- Ni₃(PO₄)₂ (R-3m): r2SCAN+U relative mass loss Δm/m0 for the first O₂ release step 4.4 %
- SnPO₃Cl₃ (P-1): r2SCAN relative mass loss Δm/m0 for the first O₂ release step 2.6 %
- Co₃(AsO₄)₂ (P-1): r2SCAN+U relative mass loss Δm/m0 for the first O₂ release step 4.7 %
- CaBiSiO₄Cl (P2/c): r2SCAN+rVV10 relative mass loss Δm/m0 for the first O₂ release step 6.4 %
- CaBi(PO4)Cl2 (P-1): r2SCAN+rVV10 relative mass loss Δm/m0 for the first O₂ release step 1.9 %
- SrCaFe(PO₄)₂ (P-1): r2SCAN+U relative mass loss Δm/m0 for the first O₂ release step 2.8 %
- Sn₂PO₄ (P-3): r2SCAN+rVV10 relative mass loss Δm/m0 for the first O₂ release step 19.3 %